formula, case, functional, remark, result
bond scission of adsorbed Al(C2H5)2(CH3) that gives Al(C2H5)2* and CH3* on the Al-terminated (110) surface of Al3Ta, -, r2SCAN+rVV10//rev-vdW-DF2, "the same calculation in rev-vdW-DF2 missed its lab check; no saddle, as the path falls straight to the products; the top lies below the separated reactants or products", energy of the proposed path's top above the adsorbed reactant 0.11 eV; energy of the proposed path's top relative to the gas-phase reactant -1.44 eV
MoO(OH)* fragmentation step giving MoO* + OH* on an Mo(111) slab, -, r2SCAN+rVV10//rev-vdW-DF2, the same calculation in rev-vdW-DF2 missed its lab check; no saddle was found on the path, energy of the proposed path's top above the adsorbed reactant 0.78 eV
"transfer of the cyclo[C(CHCH3)CHCHCHCHCH] ligand from Ru(cyclo[C(CHCH3)CHCHCHCHCH])(chd)* to the Ru(0001) surface, leaving Ru(chd)*", "chd: 1,3-cyclohexadiene", r2SCAN+rVV10//rev-vdW-DF2, "the same calculation in rev-vdW-DF2 missed its lab check; close to its periodic image, so may depend on the cell's size; the barrier may be far too high, as the path may not begin at the reactant's lowest pose; no saddle, as the path falls straight to the products", energy of the proposed path's top above the adsorbed reactant 0.49 eV
bond scission of adsorbed POF3 that gives PF2O* and F* on rhodium (111), -, rev-vdW-DF2, "this method missed its lab check; no saddle, as the path falls straight to the products", energy of the proposed path's top above the adsorbed reactant 0.03 eV; energy of the proposed path's top relative to the gas-phase reactant -0.46 eV
bond-breaking step that turns adsorbed AlH(CH3)Cl into adsorbed Al(CH3)Cl plus hydrogen adatom on Al/Ir-terminated IrAl(110), -, r2SCAN+rVV10//rev-vdW-DF2, the same calculation in rev-vdW-DF2 missed its lab check; a bond is so stretched that an adsorbate may be little more than its pieces; no saddle was found on the path, energy of the proposed path's top above the adsorbed reactant 0.23 eV
dissociation of adsorbed cyclo[CH(SiH2)CHCHCHCH] into adsorbed Cp and SiH2 on the Si-terminated (10-11) surface of hexagonal MoSi2, -, rev-vdW-DF2, this method missed its lab check; no saddle was found on the path, energy of the proposed path's top above the adsorbed reactant 0.88 eV
dissociation of adsorbed Co(PF3) into Co* and PF3* on Co(0001), -, r2SCAN+rVV10//rev-vdW-DF2, "the same calculation in rev-vdW-DF2 missed its lab check; a bond is so stretched that an adsorbate may be little more than its pieces; a ligand is bound by another atom than usual; no saddle, as the path falls straight to the products; the top lies below the separated reactants or products", energy of the proposed path's top above the adsorbed reactant -0.02 eV
the reaction CH3CHCH2* → CH2CHCH2* + H* on Si-terminated PtSi(011) (axes b < a < c), -, r2SCAN+rVV10//rev-vdW-DF2, "the same calculation in rev-vdW-DF2 missed its lab check; no saddle, as the path falls straight to the products", energy of the proposed path's top above the adsorbed reactant 1.21 eV; energy of the proposed path's top relative to the gas-phase reactant -0.85 eV
elementary step SiClN(C(CH3)(NCH3))(CH3)* → SiCl* + Me-amd* on NiSi(111) with mixed Ni/Si termination, "Me-amd: N,N'-dimethylacetamidinate", optB88-vdW//rev-vdW-DF2, "the same calculation in rev-vdW-DF2 missed its lab check; no saddle, as the path falls straight to the products", energy of the proposed path's top above the adsorbed reactant 0.10 eV
the reaction SiOH* → OH* + Si* on Si-terminated tetragonal WSi2(112), -, rev-vdW-DF2, "this method missed its lab check; no saddle, as the path falls straight to the products", energy of the proposed path's top above the adsorbed reactant 0.27 eV
the reaction Ti(CH3CH(CH3)O)3(NH2)* → Ti(CH3CH(CH3)OH)(CH3CH(CH3)O)2(NH)* on N/Ti-terminated TiN(100), -, optB88-vdW//rev-vdW-DF2, "the same calculation in rev-vdW-DF2 missed its lab check; no saddle, and the path may rise further", energy of the proposed path's top above the adsorbed reactant 1.69 eV
reaction Ir(C2H4)(Cp)* → Ir(C2H4)* + (Cp)* on Ir(211), -, optB88-vdW//rev-vdW-DF2, "the same calculation in rev-vdW-DF2 missed its lab check; no saddle, as the path falls straight to the products", energy of the proposed path's top above the adsorbed reactant 0.06 eV
Al(CH3)2Cl2* → Al(CH3)Cl2* + CH3* on Al/Co-terminated CoAl(110), -, RPBE//rev-vdW-DF2, "a bond is so stretched that an adsorbate may be little more than its pieces; a pose with a barely broken bond is lower; the barrier may be too low, as DFT didn't follow the whole path; no saddle, as the path falls straight to the products", energy of the proposed path's top above the adsorbed reactant 0.30 eV
reaction Ti(N(CH3)2)(Cp)* → Ti(Cp)* + N(CH3)2* on Si-terminated C49-TiSi2(021) (axes a < c < b), -, rev-vdW-DF2, this method missed its lab check; no saddle was found on the path, energy of the proposed path's top above the adsorbed reactant 0.20 eV